Calculated properties

| Compound | Space group | Method | Bulk modulus K [GPa] |
|---|---|---|---|
| BaCd2Sb2 | P-3m1 | r²SCAN | 41 |
| HfPtS₄ | P-3m1 | r²SCAN+rVV10 | 44 |